## Cs2Pd2NpSe4 [#12]
r2SCAN+rVV10 results
states at Fermi level with spin-orbit coupling: 0.41 per eV per atom

## Hf2Ni3Pt3 [#47]
r2SCAN meta-GGA results
states at Fermi level with spin-orbit coupling: 0.12 per eV per atom
cohesive energy with spin-orbit coupling: 5.98 eV/atom

## CdH2I5 [#1]
r2SCAN+rVV10 results
states at Fermi level with spin-orbit coupling: 0.07 per eV per atom

## Sr3Au7Ge4 [Imm2]
r2SCAN meta-GGA results
states at Fermi level with spin-orbit coupling: 0.30 per eV per atom

## ε-Cu3Sb
r2SCAN meta-GGA results
states at Fermi level with spin-orbit coupling: 0.26 per eV per atom

## IrAu2Zn8 [#71]
r2SCAN meta-GGA results
states at Fermi level with spin-orbit coupling: 0.26 per eV per atom

## Hf3FeRu2 [P4/mmm]
r2SCAN meta-GGA results
states at Fermi level with spin-orbit coupling: 0.24 per eV per atom
cohesive energy with spin-orbit coupling: 6.44 eV/atom

## K2CdSb2 [#12]
r2SCAN+rVV10 results
states at Fermi level with spin-orbit coupling: 0.04 per eV per atom

## Zn2Ga3Sn [Cmcm]
r2SCAN meta-GGA results
states at Fermi level with spin-orbit coupling: 0.34 per eV per atom

## Sc11Ir4Sn9 [#65]
r2SCAN meta-GGA results
states at Fermi level with spin-orbit coupling: 0.46 per eV per atom

## Y2Rh3PtSi4 [P-4m2]
r2SCAN meta-GGA results
states at Fermi level with spin-orbit coupling: 0.38 per eV per atom
cohesive energy with spin-orbit coupling: 5.89 eV/atom

## ordered Li2Mg0.5Zn0.5Pt [#115]
r2SCAN meta-GGA results
states at Fermi level with spin-orbit coupling: 0.27 per eV per atom
cohesive energy with spin-orbit coupling: 3.01 eV/atom